We ran PBEsol on IrCo2AlGa2 [I4mm] and found that its E_mix (ref. IrCo2Al3 and IrCo2Ga3, both P4/mmm) is 4.864 meV per atom, its ν_H is 0.300, its polycrystalline P-wave velocity is 5.631 km s⁻¹, its polycrystalline shear wave velocity is 3.012 km s⁻¹ and its Debye temperature Θ_D from the average sound velocity is 435.4 K.
We ran r²SCAN on Pb2CdSnS4 [Pmm2] and found that its mean atomic volume is 25 Å³/atom.
When AgSnF6 [P-1] is calculated with HSE06, the lowest zone-centre optic mode frequency (negative when imaginary) is 44.21 1/cm.
We ran BEEF-vdW on Rb2MgCdAs2 [P-4m2] and found that its mean atomic volume is 31 Å³/atom.
We ran PBEsol on ScZr5 [P-62m] and found that its mean atomic volume is 23 Å³/atom.
In experiments on unstrained Bi2O3 (α, monoclinic, P21/c), the band gap is 2.8 eV. When bismite (bismuth oxide) (+0.8% biaxial strain parallel to (001)) is calculated with HSE06, the theoretical bandgap is 3.4 eV.
We ran WC on scheelite strontium tungstate and found that its mean atomic volume is 14 Å³/atom.
We ran BEEF-vdW on Zn2Cd4SeTe5 [P3m1] (-1.5% biaxial strain parallel to (0001)) and found that its strain energy is 3.616 meV per atom and its average of the two in-plane principal stresses (tension taken as positive) is -1.036 GPa.
We ran HSE06+D3(BJ) on Pt3SSe5 [P3m1] (remark: doubtful: it relaxed to a cell whose proportions differ from the given one's by over 8%) and found that its formation energy is -0.5 eV/atom.
We ran HSE06+D3(BJ) on VTaCSe2 [P3m1] (+0.75% biaxial strain parallel to (11-20)) (remark: without LO-TO splitting) and found that its highest Γ-point phonon frequency is 630 1/cm.
When SrNiAuAg [R3m] is calculated with r²SCAN, the formation energy is -0.2 eV/atom.
When Pb4ZnS3Se2 [I4mm] is calculated with HSE06, the mean atomic volume is 26 Å³/atom.
We ran OFR2 on ZnTa2Se6 [P4_2/mnm] and found that its near-Fermi-level density of states (DOS, window half-width ≈ 0.4 eV) is 0.313 states/eV per atom.
When Ta3Mo2 [I4/mmm] is calculated with PET-OMat-S (machine-learned potential), the lowest zone-centre optic mode frequency (negative when imaginary) is 67.91 1/cm.
We ran PBEsol on LaBi2O4Br [P4/mmm] and found that its mean atomic volume is 18 Å³/atom.
When KNaLiAs [R3m] is calculated with PBEsol, the formation energy is -0.4 eV/atom.